DFT results

Calculations on Pt_C in 4H-silicon carbide (P6_3mc, #186) (neutral defect on a quasi-cubic C site of the 4H lattice) with HSE06 (partly with r2SCAN force constants) + T-matrix (remark: not checked against measurements; from a small supercell, whose images affect the defect strongly) yield a lowest resonant phonon-scattering frequency, sharp or broad, from the scattering phase shifts of 3.2 THz.